Within HSE06, tetragonal LaPt2Sn2 (I4/mmm) is found to have a computed band gap Eg of 0.0 eV. rhombohedral ordered Mg0.5Cd0.5O (R3m) was studied in DD-r2SCANH, where its computed band gap Eg equals 2.8 eV. Na2LiN9 (C2/m) was studied in sX-LDA, where its computed band gap Eg equals 4.7 eV. Within HSE06, Lu2PtO2 (I4/mmm) is found to have a computed band gap Eg of 0.0 eV. Within DSH, trigonal Bi2STeCl2 (P3m1) (-1% axial strain in the [0001] direction) is found to have a computed band gap Eg of 1.8 eV. LuInSe2 (R3m) (+1% biaxial strain in the (0001) plane, other dimensions held) was studied in HISS, where its computed band gap Eg equals 1.3 eV. orthorhombic ordered Sn0.25Si0.75 (Pmmn) (-4.5% axial strain in the [010] direction) was studied in WC (remark: doubtful: the gap is so narrow that the bands may be crossed or inverted), where its computed band gap Eg equals 0.1 eV. tetragonal MgCu2SiS4 (I-42m) (biaxially strained by +2.25% in the (001) plane) was studied in r2SCAN+D3(BJ), where its computed band gap Eg equals 2.1 eV. As measured, unstrained MgCu2SiS4 (orthorhombic, Pmn21) has a band gap of 3.2 eV.